Simulation summary

| Crystal | Symmetry | Case | Functional | Remark | Theoretical minimum direct band gap [eV] |
|---|---|---|---|---|---|
| Cd₄Hg₂S₅Se | P3m1, #156 | +4.5% biaxial strain in the (11-20) plane, other dimensions held | revPBE+D3(BJ) | doubtful: the gap is so narrow that the bands may be crossed or inverted | 0.078 |